Computed values

1. Ti4SnGeAs2Te4 [I-42m, #121]: r²SCAN+D3(BJ) (remark: without LO-TO splitting) highest optical phonon frequency at Γ 273 cm-1
2. Au5SiP [P4/mmm, #123]: GGA-PBEsol mean atomic volume 17.3 A^3/atom
3. BaH4O2BrCl [Cm, #8]: GGA-PBEsol average Ba-site bond length (2 nearest neighbors) 2.628 Å
4. MgZn4Se2Te3 [R3m, #160]: PET-OMat-S (machine-learned potential) mean atomic volume 28.1 A^3/atom
5. Li12BiSb3 [Pm-3m, #221]: r²SCAN mean atomic volume 17.8 A^3/atom
6. Ra2LaMoO6 [Fm-3m], -1.5% biaxial strain in the (001) plane: GGA-PBEsol mean atomic volume 15.7 A^3/atom
7. Al2B3As3Sb2 [Imm2, #44], P = 4 GPa: GGA-PBEsol mean atomic volume 18.0 A^3/atom
8. Mg2Sc2MoWO8 [C2/m], at 5 GPa: r²SCAN+D3(BJ)-ATM (remark: not the ground state) maximum local spin moment 1.501 μB
9. Li3UO4 [I4/mmm, #139], [100] axis strained uniaxially by +3%: PET-OMat-S (machine-learned potential) strain energy E_s 4.937 meV per atom, longitudinal stress in uniaxial tension (+) or compression (−) 4.795 GPa
10. CoAg2SnSe4 [I-4, #82]: r²SCAN (remark: not the ground state) computed bandgap energy 0.36 eV
11. YRu2SiP [I4mm]: MACE-MPA-0 (machine-learned potential) lowest optical phonon frequency at Γ (imaginary shown as negative) 111.0 cm-1
12. Mg3Zn4S5Se2 [R3m, #160]: PET-OMAD-S (machine-learned potential) E_form -0.99 eV/atom